Computed values

1. MgAl2O4 [Cmcm], W substituting for Al, 1 in 12: r2SCAN+rVV10 total magnetic moment per cell 3 μB, highest spin magnetic moment among all atomic sites 1.592 μB
2. Mg4N8Ta3Ti [No. 166]: r2SCAN lattice constant a 6.082 Å, cell length c 15.35 Å